Computed values

| Compound | System | Method | Remark | Zero-point energy correction to the reaction energy [eV] |
|---|---|---|---|---|
| otherwise clean silicon (001)-(2×1) surface | reaction SiH3* → SiH2* + H* (decomposition of an adsorbed fragment; the group's H moves to a surface Si atom that is bonded to its site, and its Si atom bonds to a surface Si atom that is bonded to its site) at neighbouring atoms of two dimers in one row (Si-SiH3 and Si-H), 2.36 nm² cell | r2SCAN+rVV10 | a state with two lone dangling bonds may have a lower, spin-polarized form | 0.00 |